DFT results

Task: estimate the PBE+D3(BJ) result for As2InB3N6 [P3m1] (at 8 GPa).
Answer: ρ 4.975 g/cc, mean nearest-neighbor separation 1.768 Å and average of the 3 shortest interatomic distances from the In site 2.273 Å

Measurements on SiC (alpha, P63mc) find a density of 3.15 g/cm³ (single crystal).
Task: estimate the DFT (PBEsol) result for silicon carbide [P6₃/mmc].
Answer: ρ 3.984 g/cc, mean nearest-neighbor separation 2.029 Å, unit-cell parameter a 2.854 Å, lattice constant c 4.737 Å and minimum Si–neighbor distance d_min 2.029 Å